orthorhombic Ba₂RhPdSn₄ (space group Amm2)
functional: PET-OMat-S (machine-learned potential)
formation energy from the elements: -0.66 eV atom⁻¹

tetragonal Mo₆SnPb (space group P4/mmm)
functional: HSE
formation energy from the elements: 0.48 eV atom⁻¹

rhombohedral MgZnAl₄Se₈ (space group R3m)
functional: SOGGA
remark: doubtful: it includes the strain energy of another functional's geometry
formation energy from the elements: -0.77 eV atom⁻¹

tetragonal FePd₇ (space group I4/mmm)
functional: PET-OMat-S (machine-learned potential)
formation energy from the elements: -0.08 eV atom⁻¹

hexagonal TaAg₅ (space group P6̄2m)
functional: BEEF-vdW
formation energy from the elements: 0.33 eV atom⁻¹

tetragonal CoNi₂Ga₃ (space group P4/mmm)
functional: LAK
remark: doubtful: it includes the strain energy of another functional's geometry
formation energy from the elements: -0.19 eV atom⁻¹

orthorhombic ZrRh (space group Cmmm)
functional: SOGGA
formation energy from the elements: -0.73 eV atom⁻¹

MgMn2NbO6 (space group P1)
functional: GGA-PBEsol
formation energy from the elements: -2.20 eV atom⁻¹

TaTiNbMo5 (space group I4mm)
functional: RPA@r2SCAN
formation energy from the elements: -0.11 eV atom⁻¹

triclinic C₁₂H₁₂Br₂Cl₂AuN₂ (space group P1̄)
functional: HSE06+D3(BJ)
formation energy from the elements: -0.09 eV atom⁻¹

cubic TiN (space group Pm3̄m)
functional: GGA-PBEsol
formation energy from the elements: -0.85 eV atom⁻¹
lab value: TiN (fcc, Fm-3m): formation enthalpy -338 kJ/mol

trigonal NbVI₆ (space group P3̄1m)
functional: MS0
remark: doubtful: it includes the strain energy of another functional's geometry
formation energy from the elements: -0.75 eV atom⁻¹

tetragonal CoPt₂Cu (space group P4/mmm)
functional: PET-OMat-S (machine-learned potential)
formation energy from the elements: -0.13 eV atom⁻¹

Bi10Te3 (space group R-3m)
functional: PET-MAD-S 1.6 (machine-learned potential)
remark: doubtful: it includes the strain energy of another functional's geometry
formation energy from the elements: -0.11 eV atom⁻¹

triclinic C₂H₇N₃O₂ (space group P1̄)
functional: SevenNet-l3i5+D3(BJ) (machine-learned potential)
formation energy from the elements: -0.27 eV atom⁻¹

orthorhombic CaB₂O₄ (space group Cccm)
functional: LAK
formation energy from the elements: -2.84 eV atom⁻¹
lab value: CaB2O4 (Pbcn): formation enthalpy -2022.1 kJ/mol (298 K)

kesterite Cu2CdGeSe4 (space group I-4)
functional: HSE
formation energy from the elements: -0.46 eV atom⁻¹

monoclinic Pd₃RhNi (space group Cm)
functional: MACE-MPA-0 (machine-learned potential)
formation energy from the elements: 0.07 eV atom⁻¹

tetragonal Al₄AsSb₃ (space group I4̄2m)
functional: GGA-PBEsol
formation energy from the elements: -0.19 eV atom⁻¹

trigonal Ta₂MoSe₄Te₂ (space group P3m1)
functional: r²SCAN
remark: doubtful: it includes the strain energy of another functional's geometry
formation energy from the elements: -0.71 eV atom⁻¹

tetragonal Cu₄Zn₅ (space group I4/mmm)
functional: PET-OMat-S (machine-learned potential)
remark: doubtful: it relaxed to a cell whose proportions differ from the given one's by over 8%
formation energy from the elements: -0.07 eV atom⁻¹

tetragonal SrCaSb (space group I4/mmm)
functional: LAK
remark: doubtful: it includes the strain energy of another functional's geometry
formation energy from the elements: -0.98 eV atom⁻¹

hexagonal Ba₄PdCuZn₂ (space group P6̄m2)
functional: vdW-DF2
formation energy from the elements: -0.42 eV atom⁻¹

tetragonal Sc₅Ir₄Ga (space group P4/mmm)
functional: r²SCAN
formation energy from the elements: -1.06 eV atom⁻¹

monoclinic HfZn₃AlGa₂ (space group C2/m), C2/m-type order, 33% pairs of dissimilar atoms
functional: GGA-PBEsol
formation energy from the elements: -0.18 eV atom⁻¹

monoclinic Ca₅Mg (space group C2/m)
functional: HSE
remark: doubtful: it relaxed to a cell whose proportions differ from the given one's by over 8%
formation energy from the elements: 0.00 eV atom⁻¹

orthorhombic BiN₂F₅ (space group Immm)
functional: PET-MAD-S 1.6+D3(BJ) (machine-learned potential)
formation energy from the elements: -1.46 eV atom⁻¹

Cu3Nb2S8 (space group P-3m1)
functional: rVV10
formation energy from the elements: -0.53 eV atom⁻¹

monoclinic Ga₆InN₂As₅ (space group Cm)
functional: GGA-PBEsol
formation energy from the elements: -0.16 eV atom⁻¹

trigonal AgGaO₂ (space group P3m1)
functional: MACE-MPA-0 (machine-learned potential)
formation energy from the elements: -1.30 eV atom⁻¹

trigonal Na₂TiN₂ (space group P3̄m1)
functional: RPA@r2SCAN
formation energy from the elements: -0.62 eV atom⁻¹

rhombohedral Pt₂Cu₂Ga (space group R3̄m)
functional: r²SCAN
formation energy from the elements: -0.09 eV atom⁻¹